Computed values

Formula & Symmetry & Theory & Result \\
\hline
CoPt$_{9}$Ga$_{2}$ & P4/mmm, #123 & r2SCAN meta-GGA & field gradient Vzz (Co) -3.60 ×10²¹ V/m²; field gradient's asymmetry (Co) 0.00; quadrupole coupling size (Co) 36.6 MHz; highest NQR line (Co) 7.83 MHz; field gradient Vzz (Ga) 0.12 ×10²¹ V/m²; field gradient's asymmetry (Ga) 0.00 \\
Sc2Pt9Sb & P4/mmm & r2SCAN meta-GGA & resistivity times mean free path along worst axis 24.7 ×10⁻¹⁶ Ω m² \\
CuSbF5 & C2/c & r2SCAN+U+rVV10 & mean Bader charge (Cu) 1.47 e; mean Bader charge (Sb) 2.26 e; mean Bader charge (F) -0.75 e \\
Nb$_{4}$Pt$_{5}$Ge$_{5}$ & I$\bar{4}$, #82 & r2SCAN meta-GGA & mean Bader basin volume (Nb) 14.1 Å³; mean Bader basin volume (Pt) 24.2 Å³; mean Bader basin volume (Ge) 18.6 Å³ \\
Mg2RhPt9 & P4/mmm & r2SCAN meta-GGA & plasma frequency 3.70 eV; rms Fermi velocity 2.99 ×10⁵ m/s; resistivity times mean free path 11.9 ×10⁻¹⁶ Ω m²; lowest plasma frequency 2.52 eV; highest plasma frequency 4.17 eV; resistivity times mean free path along best axis 9.64 ×10⁻¹⁶ Ω m² \\
C28H22CuN8O6 & P-1 & r2SCAN+rVV10 & other spins edge below the valence band top 0.07 eV; other spins edge above the conduction band bottom 1.23 eV \\
CsCd$_{2}$Cl$_{5}$ & Cmcm, #63 & r2SCAN+rVV10 & mean Bader charge (Cs) 0.87 e; mean Bader charge (Cd) 1.22 e; mean Bader charge (Cl) -0.66 e \\
YScPt$_{4}$Ga$_{2}$ & P$\bar{6}$m2, #187 & r2SCAN meta-GGA & absorption of a small sphere in water (400 to 700 nm) 19 μm²/μm³; absorption of a small sphere in water (700 to 1350 nm) 6.0 μm²/μm³ \\
C$_{12}$H$_{11}$ClN$_{4}$O$_{2}$ & P$\bar{1}$, #2 & r2SCAN+rVV10 & hole mass (at 9° from [11−1]) 1.2 m_e; hole mass (at 16° from the normal to the ac plane) 9.3 m_e; hole mass (at 26° from the normal to the bc plane) 42 m_e \\
Sc$_{6}$CuZn$_{5}$ & Cmmm, #65 & r2SCAN meta-GGA & shear modulus 48.7 GPa; Young's modulus 122 GPa; Poisson ratio 0.26; density 5.01 g/cm³; hydrostatic bulk modulus 84.3 GPa; universal anisotropy index 1.1 \\
NiPtCuSn & Pmmm & r2SCAN meta-GGA & volume 14.3 Å³ per atom \\
BaRu$_{2}$Ge$_{2}$ & Fddd, #70 & r2SCAN meta-GGA & unscreened plasma energy of free electrons 1.73 eV; least unscreened plasma energy over polarisations 1.26 eV; lowest plasmon 12.25 eV; sunlight absorbed by an opaque piece 53 %; daylight through a 10 nm film 26 %; width of hyperbolic range 0.00 eV \\
KBCF$_{6}$ & P2$_{1}$/c, #14 & r2SCAN meta-GGA & mean Bader charge (K) 0.93 e; mean Bader charge (B) 2.42 e; mean Bader charge (C) 1.27 e; mean Bader charge (F) -0.77 e \\
C$_{14}$H$_{22}$N$_{8}$O$_{12}$ & P$\bar{1}$, #2 & r2SCAN+rVV10 & volume 8.5 Å³ per atom \\
L12 ThIn$_{3}$ & - & r2SCAN meta-GGA & bulk modulus 72 GPa \\
Y$_{6}$PtIn$_{2}$ & P$\bar{6}$2m, #189 & r2SCAN meta-GGA & magnetisation 0.14 T; spin polarisation at Fermi level 61 % \\
K2NbI2Br4 & C2/m & r2SCAN+rVV10 & mean Bader basin volume (K) 23.4 Å³; mean Bader basin volume (Nb) 13.8 Å³; mean Bader basin volume (I) 46.3 Å³; mean Bader basin volume (Br) 38.0 Å³ \\
BiScS$_{2}$ & P3m1, #156 & r2SCAN+rVV10 & absorption of a small sphere in water (400 to 700 nm) 13 μm²/μm³; absorption of a small sphere in water (700 to 1350 nm) 11 μm²/μm³ \\
ZrB$_{12}$ & Fm$\bar{3}$m, #225 & r2SCAN meta-GGA & reflectance (450 nm) 32 %; reflectance (550 nm) 23 %; reflectance (633 nm) 27 %; reflectance (650 nm) 37 % \\
Y$_{2}$Te$_{3}$ & P$\bar{1}$, #2 & r2SCAN+rVV10 & energy of formation -1.67 eV per atom \\
Ba$_{2}$AgAu$_{4}$Sn$_{3}$ & P$\bar{4}$m2, #115 & r2SCAN meta-GGA & plasma frequency 4.11 eV; rms Fermi velocity 6.40 ×10⁵ m/s; resistivity times mean free path 20.1 ×10⁻¹⁶ Ω m²; lowest plasma frequency 2.92 eV; highest plasma frequency 4.59 eV; resistivity times mean free path along best axis 15.9 ×10⁻¹⁶ Ω m² \\
RbAgTcF$_{6}$ & P$\bar{3}$1c, #163 & r2SCAN meta-GGA & net moment 0.33 μB per atom \\
C$_{9}$H$_{12}$ClCuN$_{5}$O$_{6}$ & P$\bar{1}$, #2 & r2SCAN+rVV10 & electron mass (along a) 2.4 m_e; electron mass (at 17° from the normal to the ab plane) 14 m_e \\
ZrCu$_{7}$Al$_{5}$ & Imm2, #44 & r2SCAN meta-GGA & shear modulus 86.0 GPa; Young's modulus 214 GPa; Poisson ratio 0.25; density 6.33 g/cm³; hydrostatic bulk modulus 141 GPa; universal anisotropy index 0.18 \\